Calculated properties

Compound	Space group	System	Functional	Remark	Result
Au₂AlSn	P6̄m2	(112̄0) facet, 6.1 Å slab	DFT (PBEsol)	-	work function 4.5 eV
WMo3Te6S2	Pm	-	DFT (r2SCAN)	doubtful: it includes the strain energy of another functional's geometry	energy of mixing from WMo3Te8 and WMo3S8 in the Pmm2 structure 29.41 meV/atom
MoSeTe	P-6m2	W substituting for Mo (next to 6 Se), 1 in 8	SevenNet-l3i5 (machine-learned potential)	doubtful: it includes the strain energy of another functional's geometry	substitution energy 0.4 eV
PbFCl-type BaFI	-	(100) facet, 13.8 Å slab	HSE06@PBE	-	calculated smallest direct gap 4.583 eV
Sc6GaTe2	P-62m	neutral Te-on-Sc antisite (12-fold site), 27-atom cell	DFT (PBEsol)	-	density of states within about 0.4 eV of the Fermi level 0.961 states/eV per atom
Cu₂TlTe₂	I4/mmm	Li_Cu center, 1 in every 10 substituted	DFT (PBE)	-	lattice constant a 4.052 Å; lattice constant c 15.62 Å; mean distance from the doped site to its 8 nearest neighbours 2.804 Å; change in volume per atom 0.911 %
Cu	I4/mmm	neutral Cu interstitial, under -0.8% of biaxial strain in the (001) plane, 27-atom cell	DFT (PBEsol)	doubtful	density of states within about 0.4 eV of the Fermi level 0.267 states/eV per atom
polar orthorhombic HfO₂	Pca2₁	(100) facet, 5.3 Å slab	HSE06@PBE	-	ionization potential 8.5 eV